crystal	space group	case	functional	remark	result
the transition state of the gas-phase reaction Al(CH3CH(CH3)O)(CH3)2 + SiCl(OSiH3)3 → Al(CH3)2Cl + Si(OSiH3)3(OCH(CH3)2)	-	singlet path; second reactant: a molecular model of a chloride; surface modeled: silica	ωB97X-D3(BJ)	-	magnitude of the imaginary vibrational frequency 102 cm-1; net charge of the first reactant fragment from Hirshfeld population analysis -0.07 e
third intermediate in the aqueous cleavage of the Si-N bond of Si(NH2)(OH)2-NH2 (a cluster model of silicon nitride) by OH⁻	-	3 further explicit waters, etchant at 1 mol/L, associative path; at this point: adduct	B3LYP-D4/C-PCM	-	silicon–nitrogen separation along the bond to the leaving group 1.760 angstrom
monoclinic hafnium dioxide	P2₁/c	P_Hf defect, charge 0, spin 1/2, about C1 symmetry, nucleus: O with 3 Hf at 2.09 to 2.16 Å, 2.65 Å from the atom with the most spin	HSE06	this charge is never the stable one	¹⁷O A-tensor eigenvalue of smallest magnitude -9.55 MHz; oxygen-17 hyperfine interaction tensor eigenvalue with the middle absolute value -9.60 MHz; largest-magnitude principal value of the ¹⁷O hyperfine tensor -29.1 MHz; core-polarization contribution to the ¹⁷O isotropic hyperfine coupling constant 5.03 MHz
the reaction AlH(CH3)2F* → AlH(CH3)2* + F* on Al/Ir-terminated IrAl(110)	-	-	rev-vdW-DF2	this method puts whole depositions too far uphill; a bond is so stretched that an adsorbate may be little more than its pieces	ΔEr (each adsorbed species calculated separately) 0.99 eV
gas-phase reaction Hf(CH3O)(MeCp)2(CH3) + cyclo[NHSiH2NHSiH2] → Hf(cyclo[NSiH2NHSiH2])(CH3O)(MeCp)2 + CH4	-	second reactant: a molecular model of a silazane ring of two Si; surface modeled: silicon nitride	transition-state theory with Eckart tunneling on PBE0-D3(BJ)//ωB97X-D3(BJ)	not checked against measurements; a structure keeps a stray imaginary mode	decadic logarithm of the reaction rate constant in cm³ per molecule per second at 100 °C in the high-pressure limit -24.2; decadic logarithm of the reaction rate constant in cm³ per molecule per second at 200 °C in the high-pressure limit -22.6; decadic logarithm of the reaction rate constant in cm³ per molecule per second at 300 °C in the high-pressure limit -21.6; decadic logarithm of the reaction rate constant in cm³ per molecule per second at 400 °C in the high-pressure limit -20.8
amorphous oxide with a metal composition of In:Ga:Zn = 1:3:2	-	12 O atoms (those within 4 Å of the defect) at interstitial H (charge -1; as H on metal; nearest metals Ga at 1.5 Å, Zn at 2.6 Å, Ga at 3.0 Å, Ga at 3.0 Å and Ga at 3.1 Å)	r2SCAN	not checked against measurements; a learned potential made the glass; usually not the lowest form at this charge; without the cell's charged background, about 0.2 eV higher per unit of positive charge	site-averaged initial-state O 1s CLBE shift relative to the same sites without the defect -0.26 eV
beta-Ga2O3	C2/m	vacancy of Ga, charge -1, spin 1, on the Ga site with 4 O at a mean 1.84 Å, about C2h symmetry, nucleus: Ga with 6 O at 1.97 to 2.03 Å, part of the defect, 3.72 Å from the atom with the most spin	HSE06	-	e²qQ/h for ⁶⁹Ga 20.0 MHz; asymmetry parameter η 0.47; Voronoi spin population of the atom -0.001 electrons
silanol-terminated SiO₂(101) in the α-cristobalite structure, αOH = 4.9 OH/nm² (single silanols only)	-	reaction O-Si(nPr)(OMe)2* + H → O-Si(OMe)2* + C3H8 (ligand's removal by a hydrogen atom; following O-H* + Si(nPr)(OMe)3 → O-Si(nPr)(OMe)2* + MeOH; the grafted Si is bonded to one O of the surface), A = 1.63 nm² per surface cell	HSE06-D3(BJ)//r2SCAN+rVV10	not checked against measurements	Ea from the adsorbed state 1.31 eV; apparent activation energy (TS relative to the separated reactants) 1.30 eV; backward barrier from the adsorbed products 1.93 eV; overall reaction barrier, maximum energy rise from any state to a subsequent state, including product desorption 1.31 eV